Q: What does r2SCAN give for interstitial Rh in diamond cubic Si in Fd-3m (net spin 2 μB at charge +1 and 1 μB at charge 0) (remark: such barriers missed their lab check, and real ones can be far lower)?
A: The classical h⁺ capture barrier (CCD curve crossing, q_initial = 0) is 0.00 eV and the Marcus-theory energy barrier to hole capture, initial charge 0 is 0.00 eV.

Task: estimate the transition-state theory on r2SCAN+rVV10 result for the reaction O-H* + HBpin → O-B(pin)* + H2 (HBpin = pinacolborane) on methylated amorphous SiO2 with 2.8 Si-CH3/nm² and 1.4 OH/nm² (model of SiOCH) (1.45 nm² slab cell, gas phase at 10 Pa) (remark: this method missed its lab check on sticking probabilities; one patch of a glass that a learned potential made; the slab may have a lower form).
Answer: log10 of the net rate per site in s⁻¹ at 150 °C, for this reaction in the absence of competing ones -11.1, log10 of the net rate per site in s⁻¹ at 250 °C, for this reaction in the absence of competing ones -9.2, log10 of the net rate per site in s⁻¹ at 350 °C, for this reaction in the absence of competing ones -7.8 and log10 of the net rate per site in s⁻¹ at 450 °C, for this reaction in the absence of competing ones -6.8

Q: What does transition-state theory on r2SCAN+rVV10 give for the reaction Ru(tmm)(CO)3 → Ru(tmm)(CO)2* + CO* (Ru(tmm)(CO)3 = tricarbonyl(trimethylenemethane)ruthenium) at a full inhibitor layer of acetic acid (bound by AcOH → C2H3O2* + ½ H2; 6.8 per nm²), less one molecule per cell, on clean Co(0001) (1.47 nm² slab cell, gas phase at 10 Pa) (remark: not checked against measurements; from a constrained structure, not a true saddle; the inhibitors move aside, over an unknown barrier; the top may be a constrained point on the way into the layer; with estimated vibrations)?
A: The log10 of the prefactor of the reaction from the adsorbed state in s⁻¹ at 250 °C is 12.6 and the log10(k/s⁻¹) from the adsorbed state at 250 °C is -4.2.

Q: What does r2SCAN on r2SCAN+rVV10 geometries give for a free-standing (111) slab of monoclinic (P21/c) ZrO2 with 5 cation layers (1 O replaced by 2 F apiece on each surface per 49 Å² cell) (remark: not checked against measurements)?
A: The E_surf (mean of both faces, relative to the crystal and free HF and H2O at 0 K) is 0.6 J/m², the E_rel w.r.t. bulk monoclinic P21/c, HF(g) and H2O(g) at 0 K is 178.0 meV per cation, the formation energy of the F-substituted slab from the clean slab and HF with loss of H2O, per O replaced by 2 F (negative if favourable) is -2.354 eV and the absolute difference in E_vac between the top and bottom surfaces is 0.00 eV.

Task: estimate the HSE06 result for the Al-vacancy pair (Al_Si–V_N) in β-trisilicon tetranitride in P63/m (charge -1, spin 1/2, on the N site with 3 Si at a mean 1.73 Å, about Cs symmetry, nucleus: N with 3 Si at 1.72 to 1.76 Å, 1.76 Å from the atom with the most spin, mean of 2 alike).
Answer: principal component of A(¹⁴N) with the smallest absolute value 14.0 MHz, ¹⁴N principal hyperfine coupling constant (middle by magnitude) 14.2 MHz, largest-magnitude principal value of the ¹⁴N hyperfine tensor 20.4 MHz and core-polarization contribution to the ¹⁴N isotropic hyperfine coupling constant -1.70 MHz

Task: estimate the rev-vdW-DF2 result for an R-stacked bilayer of trigonal prismatic WS2 with the top-layer anions directly above the bottom-layer metal atoms (under 8 GPa of vertical compressive stress, atomic planes lettered upward, capitals mark anions) (remark: not checked against measurements).
Answer: VBM relative to the vacuum level above -5.196 eV and CBM energy referenced to the top-surface vacuum level -4.291 eV

Task: estimate the PBE0-D3(BJ) on r2SCAN+rVV10 geometries result for the reaction P-O + H2 → P-H + H-O of one molecule with one P-O bond in borophosphosilicate glass (Si28B6P4O75, B:P:Si = 3:2:14) (lowest among the bonds of this kind examined) (remark: barely checked against measurements; the glass is a bond-switching model; probably about 0.2 eV too low, to judge by coupled cluster on molecules; a higher saddle may lie on the way; the H passes by way of another atom).
Answer: transition-state energy relative to the gas-phase molecule and pristine glass 0.91 eV

Q: What does RPBE ΔSCF on r2SCAN+rVV10 geometries give for a Si atom (in C3H9Si; bonded to 3 C, and to Ir of the surface) of reacted SiHMe3 (split into C3H9Si (on Ir) and H (on Ir)) on clean Ir(111) (coverage 0.98 × 10¹⁴ cm⁻²) (remark: not checked against measurements; other products may be lower)?
A: The core-level Si 2p3/2 binding-energy shift (relative to Si bonded to H and 3 C in gaseous SiHMe3, after adding the adsorbate-free surface's work function) is -1.52 eV.

Task: estimate the LAK on r2SCAN geometries result for an O atom (bonded to 3 In and 1 Zn; 3.05 Å from the defect) at an O vacancy holding one H (charge -1; as H on metal; the missing O was bonded to 3 In and 1 Ga; nearest metals In at 1.6 Å, In at 1.7 Å, In at 2.5 Å, In at 3.3 Å and In at 3.4 Å) in a-In–Ga–Zn–O with cation ratio In:Ga:Zn = 4:1:1 (remark: such values missed their lab check; a learned potential made the glass; it may ionize in a larger cell; metals trap two of the electrons, and in HSE06 such forms are almost never as stable as charge +1).
Answer: ¹⁷O NMR quadrupolar coupling parameter C_Q -2.20 MHz

Task: estimate the r2SCAN+rVV10 result for HNMe2 adsorbed on bare Si0.5Ge0.5(100), with buckled dimers (p(2×2)) (molecular adsorption, coverage 0.82 nm⁻²) (remark: one random arrangement of the alloy).
Answer: surface deformation energy 0.24 eV, adsorbate deformation energy 0.06 eV, ΔE_int of the deformed adsorbate and slab -2.29 eV and nonlocal dispersion contribution to the adsorption energy -0.28 eV

Q: What does r2SCAN give for a Ga atom (with a share of the trapped electrons; neighbours O at 1.94, 1.95 and 2.05 Å; nearest metal Zn at 2.42 Å; 4.25 Å from the defect) at interstitial H (charge -1; as a hydroxyl; nearest metals Zn at 2.6 Å, Zn at 2.6 Å, Zn at 2.6 Å, Zn at 2.7 Å and Zn at 2.7 Å) in amorphous gallium zinc oxide with an atomic Ga:Zn ratio of 2:1 (remark: such values missed their lab check; a learned potential made the glass; metals trap two of the electrons, and in HSE06 such forms are almost never as stable as charge +1; includes a lasting rearrangement of the glass)?
A: The C_Q(⁷¹Ga) is -26.9 MHz and the quadrupolar asymmetry is 0.41.

Q: What does DD-PBE0 on HSE06 geometries give for the vacancy-F pair (V_Ga–F_i) in α-gallium mononitride (charge -1, spin 1/2, about C1 symmetry, nucleus: N with 4 Ga at 1.94 to 1.96 Å, 2.93 Å from the atom with the most spin)?
A: The a_iso(¹⁴N) is 4.26 MHz, the nitrogen-14 anisotropic hyperfine parameter (A∥ − a)/2 is 1.97 MHz, the ¹⁴N quadrupole coupling constant e²qQ/h is -0.12 MHz and the Voronoi spin population of the atom is 0.034 electrons.

Task: estimate the HSE06 ΔSCF on r2SCAN geometries result for the H-H pair (H_i–H_i) in 4H-carborundum (4H polytype, charge 0, atom: C with 4 Si at 1.87 to 1.92 Å, 2.0 Å from the defect) (remark: such values missed their lab check).
Answer: C 1s binding energy shift with respect to the corresponding site in the pristine bulk 0.07 eV and C 1s core-level binding energy shift relative to the average over C sites in the perfect crystal 0.05 eV

Task: estimate the ωB97M-V/SMD//B3LYP-D4 result for the cleavage of the Ge–O bond by H3PO4 in water for the Ge(OH)3-OGeH3 cluster model of GeO2 (with 3 extra explicit water molecules and 1 M etchant, via an associative route) (remark: this method missed its lab check).
Answer: ΔE_elec of the reactant complex vs. separated reactants -54.0 kJ mol⁻¹, relative electronic energy of TS1 (Ge–O bond forming, separated reactants = 0) -45.5 kJ mol⁻¹, electronic energy ΔE of the first intermediate (an adduct) with the separated reactants as zero -51.4 kJ mol⁻¹, ΔE_elec of the H-transfer transition state TS2 vs. separated reactants -43.3 kJ mol⁻¹, electronic energy change on forming the second intermediate (an adduct) from the isolated reactants -53.9 kJ mol⁻¹ and TS3 electronic energy (Ge-O bond breaks, vs. free reactants) -47.4 kJ mol⁻¹

Q: What does ωB97M-V//ωB97X-D3(BJ) give for the gas-phase dissociative ionization e⁻ + AlCl(NHMe) → AlCl⁺ + NHMe + 2 e⁻ (remark: not checked against measurements)?
A: The Eth (thermochemical, 0 K) is 11.26 eV.

Task: estimate the r2SCAN+rVV10 result for a free-standing (110) slab of monoclinic (P21/c) HfO2 with 8 cation layers (1 O replaced by 2 F apiece on each surface per 38 Å² cell) (remark: not checked against measurements; the k-mesh can miss a band edge).
Answer: mean IE of the two faces 8.38 eV, E_vac − E_CBM averaged over both faces 3.77 eV and calculated band-gap energy (counting any surface states) 4.6 eV